DFT results

Ac2O3 (P-3m1) by r2SCAN → Bader volume averaged over Ac sites 22.2 Å³, Bader volume averaged over O sites 15.8 Å³